{"compound": "a-Ga-Zn-O (cation ratio Ga:Zn = 5:1)", "system": "Ga atom (bonded to 6 O; 3.63 Å from the defect) at an O vacancy with two H 2.7 and 4.2 Å away (charge +2; as one H on metal and a hydroxyl; the missing O was bonded to 3 Ga; the metals nearest to the vacant site are Ga at 2.0 Å, Ga at 2.1 Å, Ga at 2.4 Å, Ga at 2.8 Å and Ga at 3.4 Å)", "method": "r²SCAN", "remark": "not checked against measurements; a learned potential made the glass; without the cell's charged background, about 0.2 eV higher per unit of positive charge; with the core hole its sign may differ", "initial-state Ga 1s binding-energy shift (relative to its element's mean in the defect-free film) [eV]": -0.58, "initial-state Ga 1s binding-energy shift (relative to the same atom without the defect) [eV]": -0.24}
{"compound": "amorphous Ga-Zn oxide (Ga:Zn = 2:1)", "system": "Ga atom (with a share of the trapped electrons; neighbours O at 1.88, 1.88 and 1.89 Å; nearest metal Ga at 2.39 Å; 1.35 Å from the defect) at an O vacancy (charge 0; the missing O was bonded to 3 Ga; nearest metals Ga at 1.4 Å, Ga at 1.9 Å, Ga at 2.7 Å, Zn at 3.2 Å and Ga at 3.5 Å)", "method": "r²SCAN", "remark": "not checked against measurements; a learned potential made the glass; with the core hole its sign may differ", "initial-state Ga 1s binding-energy shift (relative to its element's mean in the defect-free film) [eV]": -0.27, "initial-state Ga 1s binding-energy shift (relative to the same atom without the defect) [eV]": -0.54}
{"compound": "reduced-density amorphous InGaZnO4 (ρ = 5.53 g cm⁻³)", "system": "Ga atom (bonded to 4 O; 3.51 Å from the defect) at two interstitial H from a split H2 (charge 0; as one H on metal and a hydroxyl; the metals nearest to either H are Zn at 1.6 Å, Ga at 2.4 Å, Zn at 2.5 Å, Ga at 2.6 Å and Zn at 2.7 Å)", "method": "r²SCAN", "remark": "not checked against measurements; a learned potential made the glass; with the core hole its sign may differ", "initial-state Ga 1s binding-energy shift (relative to its element's mean in the defect-free film) [eV]": -0.15, "initial-state Ga 1s binding-energy shift (relative to the same atom without the defect) [eV]": -0.10}
{"compound": "amorphous indium gallium zinc oxide with an atomic ratio of In:Ga:Zn = 1:2:1", "system": "Ga atom (with a share of the trapped electrons; neighbours O at 1.84, 1.91 and 2.02 Å; nearest metal Ga at 2.43 Å; 2.09 Å from the defect) at an O vacancy holding one H (charge -1; as H on metal; the missing O was bonded to 2 Ga and 1 Zn; nearest metals Ga at 1.4 Å, Ga at 2.1 Å, Zn at 2.6 Å, Ga at 2.9 Å and Ga at 3.1 Å)", "method": "r²SCAN", "remark": "not checked against measurements; a learned potential made the glass; it may ionize in a larger cell; metals trap two of the electrons, and in HSE06 such forms are almost never as stable as charge +1; without the cell's charged background, about 0.2 eV higher per unit of positive charge; with the core hole its sign may differ", "initial-state Ga 1s binding-energy shift (relative to its element's mean in the defect-free film) [eV]": -0.22, "initial-state Ga 1s binding-energy shift (relative to the same atom without the defect) [eV]": -0.22}
{"compound": "amorphous indium gallium zinc oxide with an atomic ratio of In:Ga:Zn = 5:1:6", "system": "Ga atom (bonded to 4 O; 3.85 Å from the defect) at interstitial H (charge -1; as H on metal; nearest metals Zn at 1.6 Å, Zn at 1.7 Å, In at 3.1 Å, In at 3.4 Å and Zn at 3.4 Å)", "method": "r²SCAN", "remark": "not checked against measurements; a learned potential made the glass; usually not the lowest form at this charge; includes a lasting rearrangement of the glass; without the cell's charged background, about 0.2 eV higher per unit of positive charge; with the core hole its sign may differ", "initial-state Ga 1s binding-energy shift (relative to its element's mean in the defect-free film) [eV]": 0.13, "initial-state Ga 1s binding-energy shift (relative to the same atom without the defect) [eV]": -0.09}
{"compound": "amorphous indium gallium zinc oxide with an atomic ratio of In:Ga:Zn = 3:2:1", "system": "Ga atom (bonded to 4 O; 3.76 Å from the defect) at interstitial H (charge -1; as H on metal; nearest metals Zn at 1.7 Å, In at 1.8 Å, In at 2.6 Å, In at 3.3 Å and Ga at 3.7 Å)", "method": "r²SCAN", "remark": "not checked against measurements; a learned potential made the glass; usually not the lowest form at this charge; without the cell's charged background, about 0.2 eV higher per unit of positive charge; with the core hole its sign may differ", "initial-state Ga 1s binding-energy shift (relative to its element's mean in the defect-free film) [eV]": 0.36, "initial-state Ga 1s binding-energy shift (relative to the same atom without the defect) [eV]": 0.08}
{"compound": "amorphous indium gallium zinc oxide with an atomic ratio of In:Ga:Zn = 1:4:1", "system": "Ga atom (bonded to 5 O; 3.21 Å from the defect) at an O vacancy (charge +2; the missing O was bonded to 3 In and 1 Ga; nearest metals In at 2.4 Å, In at 2.5 Å, In at 2.5 Å, Ga at 2.5 Å and Ga at 3.2 Å)", "method": "r²SCAN", "remark": "not checked against measurements; a learned potential made the glass; includes a lasting rearrangement of the glass; without the cell's charged background, about 0.2 eV higher per unit of positive charge; with the core hole its sign may differ", "initial-state Ga 1s binding-energy shift (relative to its element's mean in the defect-free film) [eV]": 0.17, "initial-state Ga 1s binding-energy shift (relative to the same atom without the defect) [eV]": -0.18}
{"compound": "a-In-Ga-O (cation ratio In:Ga = 1:5)", "system": "Ga atom (bonded to 4 O; 3.05 Å from the defect) at an O vacancy holding one H (charge +1; as H on metal; the missing O was bonded to 3 Ga; nearest metals Ga at 1.8 Å, Ga at 2.0 Å, Ga at 2.1 Å, Ga at 3.1 Å and Ga at 3.6 Å)", "method": "r²SCAN", "remark": "not checked against measurements; a learned potential made the glass; without the cell's charged background, about 0.2 eV higher per unit of positive charge; with the core hole its sign may differ", "initial-state Ga 1s binding-energy shift (relative to its element's mean in the defect-free film) [eV]": 0.37, "initial-state Ga 1s binding-energy shift (relative to the same atom without the defect) [eV]": 0.02}
{"compound": "amorphous indium gallium zinc oxide with an atomic ratio of In:Ga:Zn = 1:3:2", "system": "Ga atom (neighbours O at 1.85, 1.86, 1.88, 1.89 and 2.33 Å; nearest metal Ga at 2.89 Å), quenched, defect-free, sample ID 8", "method": "r²SCAN", "remark": "not checked against measurements; a learned potential made the glass", "initial-state Ga 1s binding-energy shift (relative to its element's mean in the defect-free film) [eV]": -0.06}
{"compound": "amorphous Ga-Zn oxide (Ga:Zn = 1:5)", "system": "Ga atom (neighbours O at 1.82, 1.84, 1.86 and 1.87 Å; nearest metal Zn at 2.87 Å), defect-free, quenched sample 7", "method": "r²SCAN", "remark": "not checked against measurements; a learned potential made the glass", "initial-state Ga 1s binding-energy shift (relative to its element's mean in the defect-free film) [eV]": 0.16}
{"compound": "amorphous indium gallium zinc oxide with an atomic ratio of In:Ga:Zn = 2:3:1", "system": "Ga atom (bonded to 4 O; 3.49 Å from the defect) at interstitial H (charge -1; as a hydroxyl; nearest metals Ga at 2.3 Å, Zn at 2.5 Å, In at 2.6 Å, Ga at 3.1 Å and In at 3.1 Å)", "method": "r²SCAN", "remark": "not checked against measurements; a learned potential made the glass; metals trap two of the electrons, and in HSE06 such forms are almost never as stable as charge +1; includes a lasting rearrangement of the glass; without the cell's charged background, about 0.2 eV higher per unit of positive charge; with the core hole its sign may differ", "initial-state Ga 1s binding-energy shift (relative to its element's mean in the defect-free film) [eV]": -0.05, "initial-state Ga 1s binding-energy shift (relative to the same atom without the defect) [eV]": -0.42}
{"compound": "a-Ga-Zn-O (cation ratio Ga:Zn = 1:2)", "system": "Ga atom (bonded to 4 O; 3.64 Å from the defect) at interstitial H (charge -1; as H on metal; nearest metals Ga at 1.6 Å, Zn at 2.9 Å, Zn at 3.1 Å, Ga at 3.2 Å and Zn at 3.4 Å)", "method": "r²SCAN", "remark": "not checked against measurements; a learned potential made the glass; usually not the lowest form at this charge; without the cell's charged background, about 0.2 eV higher per unit of positive charge; with the core hole its sign may differ", "initial-state Ga 1s binding-energy shift (relative to its element's mean in the defect-free film) [eV]": 0.17, "initial-state Ga 1s binding-energy shift (relative to the same atom without the defect) [eV]": -0.17}